DFT results

A surface Si atom (bonded to 3 N, and to O of the adsorbate; 0.3 Å below the adsorbate-free surface's top heavy atom; Si-N 1.69 to 1.72 Å, Si-adsorbate O 1.74 Å) beside reacted dicobalt hexacarbonyl tert-butylacetylene (split into C12H9Co2O6 (on N and Si) and H (on N)) on clean β-Si3N4(0001) surface (at a coverage of 0.67/nm²) was studied in HSE06 ΔSCF on r2SCAN+rVV10 geometries (remark: its lab check passed, but had no case like this; the surface is metastable, as it has a lower form; other products may be lower), where its Si 2p3/2 core ionization energy (relative to the vacuum level of the surface with no adsorbate, calibrated using one experimental peak) equals 107.79 eV and its Si 2p3/2 binding energy shift relative to the substrate peak equals 0.97 eV.
the elementary step WCl5* → WCl4* + Cl* on the Si termination of tetragonal WSi2(112) at 18.5 nm⁻² W precoverage (slab area 1.24 × 10⁻¹⁴ cm² per cell) was studied in harmonic transition-state theory on RPBE//rev-vdW-DF2 (remark: an adsorbed state may be short-lived; it may split as it lands; the layer is metastable; the saddle is mainly another motion than the bond's breaking; may be too fast, as any rise to the separated fragments isn't counted; further bonds break past the saddle), where its lg(k_fwd/s⁻¹) at 200 °C equals 11.8, its lg(k_fwd/s⁻¹) at 300 °C equals 12.0 and its lg(k_fwd/s⁻¹) at 400 °C equals 12.1.
Within RPBE ΔSCF on r2SCAN+rVV10 geometries, a surface Ti atom (bonded to 9 Ti, and to N of the adsorbate; level with the adsorbate-free surface's top heavy atom; one of 2 alike) beside the adsorbed product of the step NH3 → NH2* + H* (NH3 dissociates at a bond to H) on bare Ti(0001) (coverage 0.84 per nm²) (remark: its lab check passed, but had no case like this; the product may have lower forms) is found to have a BE(Ti 2p3/2) relative to the Fermi edge with single-line experimental calibration of 453.77 eV and a Ti 2p3/2 binding energy shift relative to the substrate peak of 0.03 eV.
the reaction IrO(CH2CHCH2)* → Ir(CH2CHCH2)* + O* on Ir(100) was studied in r2SCAN+rVV10//rev-vdW-DF2 (remark: the same calculation in rev-vdW-DF2 missed its lab check), where its activation energy (Ea) relative to the adsorbed reactant state equals 0.72 eV.